| Crystal | Space group | Theory | Theoretical Eg [eV] |
|---|---|---|---|
| Cs2SbICl5 | #123 | HSEsol | 0.9 |